Simulation summary

[DFT (PBEsol)] NaTiNBr [R3m], under biaxial strain of +1% in the (112̄0) plane: magnetic moment per atom = 0.23 μB per atom